First-principles data

1. PrFeO$_4$ in Cmc2$_1$, (1 5 0) surface plane: r²SCAN (remark: perhaps lowered by a distortion) E$_{surf}$ 1.28 J m⁻²
2. MnFe8Rh3 in Pmmm, (001) surface: r²SCAN E$_{surf}$ 2.22 J m⁻²
3. GdAlNb$_2$O$_6$ in C2/m, (0 0 1) surface plane: r²SCAN (remark: may be polar) E$_{surf}$ 2.14 J m⁻²
4. γ-sulphur, (1 0 $\bar{2}$) surface plane: r²SCAN+rVV10 E$_{surf}$ 0.12 J m⁻²
5. Na$_4$Tl$_4$Al$_6$Si$_6$O$_{24}$BrF in P2, (0 1 1) surface plane: r²SCAN E$_{surf}$ 1.03 J m⁻²
6. Sr$_3$Ca$_2$YAlSn$_5$O$_{18}$ in P2$_1$/m, (1 0 $\bar{1}$) surface plane: r²SCAN E$_{surf}$ 1.14 J m⁻²
7. RbSbF$_4$ in Ama2, (0 1 0) surface plane: r²SCAN E$_{surf}$ 0.15 J m⁻²
8. Gd3LuGe4O14 in R-3m, (21-31) surface: r²SCAN (remark: may be polar) E$_{surf}$ 1.47 J m⁻²
9. Pt$_2$TiO$_6$ in P4$_2$/mnm, (2 1 0) surface plane: r²SCAN (remark: may be polar) E$_{surf}$ 1.73 J m⁻²
10. ordered Cs$_2$Te$_{1.5}$Se$_{0.5}$S in P1, (0 1 $\bar{1}$) surface plane: r²SCAN+rVV10 E$_{surf}$ 0.27 J m⁻²
11. LaCu$_2$BS$_4$ in P3$_1$21, (11$\bar{2}$0) surface plane: r²SCAN E$_{surf}$ 0.70 J m⁻²
12. ordered In$_{0.25}$Al$_{0.75}$P in I$\bar{4}$2m, (1 0 3) surface plane: r²SCAN E$_{surf}$ 1.15 J m⁻²
13. Tl$_3$FeS$_4$ in C2, (1 0 0) surface plane: r²SCAN E$_{surf}$ 0.18 J m⁻²
14. Hf$_8$O$_{15}$ in P1, (1 0 0) surface plane: r²SCAN E$_{surf}$ 1.26 J m⁻²
15. Be7SiN6 in P-4m2, (001) surface: r²SCAN E$_{surf}$ 1.89 J m⁻²
16. KInSb$_4$ in Pnma, (0 0 1) surface plane: r²SCAN (remark: may be polar) E$_{surf}$ 0.41 J m⁻²